Computed values

CrP<sub>2</sub>Se<sub>6</sub> in #146 was studied in r2SCAN+rVV10, where its rms displacement along one axis at 0 K (Cr) equals 0.046 Å, its rms displacement along one axis at 0 K (P) equals 0.048 Å and its rms displacement along one axis at 0 K (Se) equals 0.047 Å.
Within r²SCAN, intermetallic Ta<sub>5</sub>Nb<sub>4</sub>Ir in #123 is found to have a field gradient Vzz (Ir) of -31.2 ×10²¹ V/m², a field gradient's asymmetry (Ir) of 0.00, a quadrupole coupling size (Ir) of 615 MHz and a highest NQR line (Ir) of 307 MHz.
Within r²SCAN, intermetallic WCrRhIr in #47 is found to have a field gradient Vzz (Ir) of -3.51 ×10²¹ V/m², a field gradient's asymmetry (Ir) of 0.30, a quadrupole coupling size (Ir) of 69.2 MHz and a highest NQR line (Ir) of 35.1 MHz.
Within r2SCAN+rVV10, cubic InAs(100)/chalcopyrite CuInTe<sub>2</sub>(001), fit 2 is found to have a work of separation of 1.49 J/m².
Within r2SCAN with HSE06 band edges, an aluminum substitutional on zinc in lanthanum zinc platinum oxide La<sub>2</sub>ZnPtO<sub>6</sub> in #14 (in the growth that favours it most) is found to have a formation energy with Fermi level at valence band top (charge +1) of -0.70 eV.
Sc2TiSi2 in P4/mbm was studied in r²SCAN, where its Neel temperature equals 479 K, its mean field temperature equals 621 K, its Curie Weiss temperature equals 294 K, its magnon bandwidth equals 254 meV, its fastest magnon speed equals 35 km/s and its slowest magnon speed equals 29 km/s.
Within r²SCAN, intermetallic YIr in #62 is found to have a field gradient Vzz (Ir) of 16.7 ×10²¹ V/m², a field gradient's asymmetry (Ir) of 0.20, a quadrupole coupling size (Ir) of 329 MHz and a highest NQR line (Ir) of 165 MHz.
the lithium mercury zinc fluoride Li<sub>2</sub>HgZnF<sub>8</sub> in #12 was studied in r²SCAN, where its quadrupole coupling size (Hg) equals 69.7 MHz and its highest NQR line (Hg) equals 36.3 MHz.